Calculated properties

Crystal; Symmetry; Theory; Result; lab value
Na2BaTeCl2; P-3m1; vdW-DF-cx; net magnetic moment 0.00 μB per atom; -
La3H7; P-3m1, No. 164; r2SCAN+rVV10; "density 5.30 g/cm³; energy above competing phases 6 meV/atom; cohesive energy 3.64 eV/atom; states at Fermi level 0.22 per eV per atom"; -
CdLaSrH; P4/nmm, No. 129; rev-vdW-DF2; volume 27.5 Å³ per atom; -
MoS3; P-1, No. 2; HSE06; calculated least direct gap 1.62 eV; -
Pb2Pd3S2; I213, No. 199; PBEsol; "mean linear thermal expansion at 300 K in the full quasi-harmonic approximation by PBEsol 17.3 10⁻⁶/K; share of the other modes' expansion at 300 K that stiffening modes cancel, by PBEsol 0.0 %"; -
B4COCl6; R3m, No. 160; HSE06+D3; net magnetic moment 0.00 μB per atom; -
PtPd2H2; Imm2, No. 44; r2SCAN; net magnetic moment 0.00 μB per atom; -
xenotime-type ScPO4; -; r2SCAN; "mean linear thermal expansion at 300 K in the full quasi-harmonic approximation by r2SCAN 5.9 10⁻⁶/K; share of the positive part of the expansion at 300 K that modes with a negative Grüneisen parameter cancel, by r2SCAN 0.0 %; mismatch between 5 × 10⁻⁶/K and the mean linear thermal expansion from 300 to 1000 K by r2SCAN 2.1 10⁻⁶/K"; linear thermal expansion coefficient 5.5 10⁻⁶/K (zircon, 293 to 1473 K, average over axes, high-temperature XRD)
CaBrCl; Pmn21, No. 31; r2SCAN; formation energy -2.52 eV per atom; -
Ca6Ti5GeO18; P21; r2SCAN; static dielectric constant 131.4; -
clinopyroxene ZnCaGe2O6; -; r2SCAN; "density 4.82 g/cm³; cohesive energy 4.99 eV/atom"; -
Al2MgB6; P6/mmm, No. 191; r2SCAN; volume 8.7 Å³ per atom; -